Calculated properties

r2SCAN+rVV10 gives Ta3O2 in Aem2 a B<sub>0</sub> of 210 GPa.
r2SCAN+U gives Ti<sub>16</sub>V<sub>7</sub>SiO<sub>40</sub> in P-1 a B<sub>0</sub> of 191 GPa.